formula; space group; functional; result
nickel zinc germanide (Ni5Zn2Ge); I4/mmm; DFT (r2SCAN); "avg. Bader charge (Ni) -0.13 e; avg. Bader charge (Zn) 0.23 e; avg. Bader charge (Ge) 0.17 e"
radium arsenide (RaAs3); C2/m; r2SCAN+rVV10; ΔEf -0.72 eV per atom
Cs3CeSb2Te6; C2/m; r2SCAN+rVV10; effective mass of electrons 4.00 m₀
copper indium chromium telluride (CuInCrTe3); P21/m; r2SCAN+rVV10; "Cu 3d electron count per atom (filled states) 9.8; centre of gravity of the occupied Cu 3d states with respect to the Fermi energy -2.66 eV; In 5s electron count per atom (filled states) 1.7; centre of gravity of the occupied In 5s states with respect to the Fermi energy -3.95 eV; In 5p electron count per atom (filled states) 1.4; Cr 3d electron count per atom (filled states) 4.9"
Ho6Mn23; Fm-3m; DFT (r2SCAN); "single-crystal elastic constant C11 148 GPa; single-crystal elastic constant C12 29.7 GPa; single-crystal elastic constant C44 63.0 GPa"
C12H20Cl8N2Ni3O2; P-1; r2SCAN+rVV10; effective mass of electrons 31.00 m₀
BaTeS2O8; C2/m; r2SCAN shifted to the HSE06 gap; "threshold energy for direct absorption of 1 per micrometer 3.51 eV; calculated absorption edge offset above Eg 0.05 eV; threshold energy for direct absorption of 10 per micrometer 5.42 eV; direct absorption coefficient at 589 nm 0.00 per μm; limiting efficiency of a 0.5-micrometre-thick solar cell based on the direct absorption spectrum 1.2 %"
praseodymium niobium oxide (PrNb3O9); P21/c; DFT (r2SCAN); "shear modulus of elasticity 75.2 GPa; elastic modulus (E) 189 GPa; Poisson's ratio (μ) 0.26; ρ 5.53 g/cm3; modulus of hydrostatic compression 130 GPa; universal elastic anisotropy (AU) 0.31"
barium gold silicide (BaAu2Si2); Fddd; DFT (r2SCAN); DOS at the Fermi level 0.29 per eV per atom
YPd2AgGa2 intermetallic; P-3m1; DFT (r2SCAN); DOS at the Fermi level 0.42 per eV per atom
Cs4AsBr; C2/c; r2SCAN+rVV10; "Br 4p electron count per atom (filled states) 5.8; DOS-weighted average of E − E_VBM over occupied Br 4p states -4.26 eV"
La2CuGa3 intermetallic; Pmm2; DFT (r2SCAN); bulk modulus K 70 GPa